{"compound": "methylated amorphous SiO2 (a model of SiOCH), with 2.8 Si-CH3 and 1.4 OH per nm²", "system": "reaction AcOH → OAc* + H* (by O-H scission, opening one of the surface's Si-O bonds; AcOH = acetic acid), 1.45 nm² cell", "method": "rev-vdW-DF2//r2SCAN+rVV10", "remark": "r2SCAN+rVV10 missed its lab check on barriers; one patch of a glass that a learned potential made; the slab may have a lower form", "apparent barrier (transition state vs. separated reactants) [eV]": 0.86}
{"compound": "amorphous Al2O3 film surface with an areal OH density of 7.2/nm²", "system": "reaction [C2H5S2]* + MoO2Cl2 → Cl* + [C2H5S2]MoO2Cl at a full inhibitor layer of 1,2-ethanedithiol (bound by ethanedithiol + OH* → C2H5S2* + H2O; 2.7 per nm²), surface cell area 1.11 nm²", "method": "ωB97M-V//r2SCAN+rVV10", "remark": "not checked against measurements; an unconfirmed saddle; one patch of a glass that a learned potential made; the slab has a lower form", "apparent barrier (transition state vs. separated reactants) [eV]": -0.59, "surface reaction barrier starting from the adsorbed state [eV]": 0.52}
{"compound": "amorphous Si3N4, surface groups: 4.3 NH2/nm² + 4.3 NH/nm²", "system": "reaction [C5HF6O2]* + Ru(EtCp)2 → EtCp* + [C5HF6O2]Ru(EtCp) (Ru(EtCp)2 = bis(ethylcyclopentadienyl)ruthenium) at a full inhibitor layer of hexafluoroacetylacetone (enol) (bound by Hhfac + NH2* → C5HO2F6* + NH3; 1.7 per nm²), surface cell area 1.16 nm²", "method": "r2SCAN+rVV10", "remark": "not checked against measurements; from a constrained structure, not a true saddle; its edge-sharing tetrahedra may be unusually reactive; one patch of a glass that a learned potential made; the slab has a lower form", "apparent barrier (transition state vs. separated reactants) [eV]": 4.49, "surface reaction barrier starting from the adsorbed state [eV]": 5.21}
{"compound": "W(110) (clean surface)", "system": "reaction Mo(PhEt)2 → C16H19Mo* + H* (by C-H scission; Mo(PhEt)2 = bis(ethylbenzene)molybdenum) at a full inhibitor layer of aniline (bound by aniline → C6H6N* + ½ H2; 2.0 per nm²), surface cell area 1.48 nm²", "method": "rev-vdW-DF2//r2SCAN+rVV10", "remark": "not checked against measurements; a structure isn't fully relaxed", "apparent barrier (transition state vs. separated reactants) [eV]": -0.57, "TS energy on the inhibited surface relative to that on the uninhibited surface, each at its best site [eV]": 2.68, "ΔE, separated reactants → adsorbed products [eV]": -1.20}
{"compound": "bare Ru(0001)", "system": "reaction Ru(dmbd)(CO)3 → Ru(dmbd)(CO)3* (between the inhibitors; Ru(dmbd)(CO)3 = tricarbonyl(2,3-dimethylbutadiene)ruthenium) at a full inhibitor layer of aniline (bound by aniline → C6H6N* + ½ H2; 1.9 per nm²), 1.57 nm² cell", "method": "rev-vdW-DF2//r2SCAN+rVV10", "remark": "not checked against measurements; the top may be a constrained point on the way into the layer", "apparent barrier (transition state vs. separated reactants) [eV]": -0.26, "surface reaction barrier starting from the adsorbed state [eV]": 0.45}
{"compound": "bare TiN(100)", "system": "reaction [C2H3O2]* + MoOCl4 → Cl* + [C2H3O2]MoOCl3* at a full inhibitor layer of acetic acid (bound by AcOH → C2H3O2* + ½ H2; 5.6 per nm²), 1.78 nm² cell", "method": "optB88-vdW//r2SCAN+rVV10", "remark": "not checked against measurements; an unconfirmed saddle", "apparent barrier (transition state vs. separated reactants) [eV]": 0.22}
{"compound": "amorphous HfO2 film surface with an areal OH density of 6.7/nm²", "system": "reaction [C2H5O]* + HfI4 → I* + [C2H5O]HfI3 at a full inhibitor layer of ethanol (bound by EtOH + OH* → C2H5O* + H2O; 5.9 per nm²), surface cell area 1.19 nm²", "method": "ωB97M-V//r2SCAN+rVV10", "remark": "not checked against measurements; from a constrained structure, not a true saddle; one patch of a glass that a learned potential made; the products lie above the transition state", "apparent barrier (transition state vs. separated reactants) [eV]": -0.86}